ωB97M-V//ωB97X-D3(BJ) gives gaseous SnMe3(OSiH3) (name: trimethyl(siloxo)tin) (remark: not checked against measurements; the ion is at best metastable; a dipole-bound anion wouldn't show in this basis) an electron affinity E(optimized neutral) − E(optimized anion) of -0.07 eV.
ωB97M-V//ωB97X-D3(BJ) predicts that gaseous CF3CCCF2CF2 (remark: not checked against measurements) has an electron affinity (adiabatic, anion rearranged) of 2.86 eV.
CCSD(T)//ωB97X-D3(BJ) predicts that gaseous Ru(O2CH)2 (name: bis(formato)ruthenium) (remark: not checked against measurements; a ground state's spin is unsure) has an electron affinity E(optimized neutral) − E(optimized anion) of 1.47 eV and a negative-ion vertical detachment energy of 1.58 eV.
r²SCAN-D4//ωB97X-D3(BJ) gives gaseous ZnMePh (name: methyl(phenyl)zinc) (remark: not checked against measurements; the ion is at best metastable) an electron affinity E(optimized neutral) − E(optimized anion) of -0.20 eV and a negative-ion vertical detachment energy of 0.61 eV.